DFT results

rev-vdW-DF2 gives the band of the O-H stretch of weakly hydrogen-bonded OH bonded to Si (the lower in wavenumber of 2 such; one mode per cell) at the reacting site before the step O-H* + Hf(NEt2)4 → O-Hf(NEt2)3* + HNEt2 on α-cristobalite SiO₂(101) slab bearing 4.9 single silanols (≡Si-OH) per square nanometer of surface (1.6 nm² cell) (remark: not checked against measurements) an infrared intensity (per cell, field normal to the surface) of 17 km/mol.

DFT-PBEsol predicts that the band of the bend of OH bonded to two Zn (the lower in wavenumber of 2 such; one mode per cell) at the reacting site after the step O-HfCl3* + H2O → O-HfCl2(OH)* + HCl (earlier: HfCl4 binds at O-H and loses Cl as HCl) on amorphous InGaZnO₄ surface with 6.9 OH groups per nm² (1.2 nm² cell) (remark: not checked against measurements; one small patch, and a learned potential made the glass; other bonds also changed, which the equation doesn't show; the product may have lower forms; less sure, as it couples to atoms that were held) has an infrared intensity (per cell, field normal to the surface) of 0.8 km/mol.

r2SCAN+rVV10 predicts that the band of the rock of SnH3 bonded to Ge (2 modes per cell) at the reacting site after the step SnH4(g) → SnH3* + H* (at neighbouring atoms of two dimers in one row (bare Ge and bare Ge)) on clean Si(001)-2×1 (2.4 nm² cell) (remark: not checked against measurements; the product may have lower forms) has an infrared intensity (per cell, field normal to the surface) of 0.9 km/mol.

DFT-PBEsol predicts that the band of the wag of CH2 bonded to two C (mixed with the bend of CH bonded to two C and Ru; C-C stretch of CH bonded to two C and Ru; one mode per cell) at the reacting site after the step O-H* + Ru(EtCp)2 → O-Ru(EtCp)* + EtCpH on hydroxylated α-Al₂O₃(0001) surface with 15.3 bridging OH groups per nm² (1.4 nm² cell) (remark: not checked against measurements; the product may have lower forms) has an infrared intensity (per cell, field normal to the surface) of 4.3 km/mol.

DFT-PBEsol gives the band of the wag of NH2 bonded to Si (one mode per cell) at the reacting site before the step N-H* + SiMe3(NMe2) → N-SiMe3* + HNMe2 on Si₃N₄ (amorphous, surface NH₂: 4.3 nm⁻², surface NH: 4.3 nm⁻²) (1.2 nm² cell) (remark: not checked against measurements; one small patch, and a learned potential made the glass; less sure, as it couples to atoms that were held; rough, from few k-points) an infrared intensity (per cell, summed over both in-plane directions) of 240 km/mol.

rev-vdW-DF2 predicts that the band of the Hf-O stretch of O bonded to two Hf (mixed with the antisymmetric Hf-O stretch of O bonded to three Hf; skeletal bend at Hf bonded to Cl and four O; one mode per cell) at the reacting site after the step O-H* + (O)2HfCl2* → (O)3HfCl* + HCl (earlier: HfCl4 binds at O-H and loses Cl as HCl, then the grafted group loses Cl as HCl to another O-H; one surface proton had also moved) on hydroxylated monoclinic HfO₂(001) (bridging OH density 7.6 nm⁻²) (1.1 nm² cell) (remark: not checked against measurements; the product may have lower forms; less sure, as it couples to atoms that were held) has an infrared intensity (per cell, field normal to the surface) of 9.4 km/mol.

DFT-PBEsol predicts that the band of the twist of CH2 bonded to three Ru (mixed with the antisymmetric Ru-C stretch of CH2 bonded to three Ru; one mode per cell) at the reacting site after the step Me* → CH2* + H* (earlier: Me is adsorbed alone) on clean (0001) surface of ruthenium (1.0 nm² cell) (remark: not checked against measurements; the product may have lower forms) has an infrared intensity (per cell, field normal to the surface) of 0.0 km/mol.